Computed values

Calculations on the reaction Rh(acac)3* → Rh(acac)2* + acac* on Rh(111) precovered with 3.2 C2H5 per nm² (1.57 nm² cell, acac: acetylacetonate) with rev-vdW-DF2 (remark: this method missed its lab check on clean surfaces' barriers; DFT didn't follow the whole path; the clean surface's value is doubtful) yield a change in apparent activation energy relative to the clean surface, both measured from the gas phase of 1.48 eV.
With optB88-vdW//rev-vdW-DF2, we obtain for the (CH3)3CNH2* → (CH3)3CNH* + H* reaction on toluene-precovered (1.1 toluene/nm²) Mo(110) (supercell area of 1.75 nm²) (remark: the same calculation in rev-vdW-DF2 missed its lab check on clean surfaces' barriers; the clean surface's cell may differ in width) a change in apparent activation energy relative to the clean surface, both measured from the gas phase of 0.07 eV.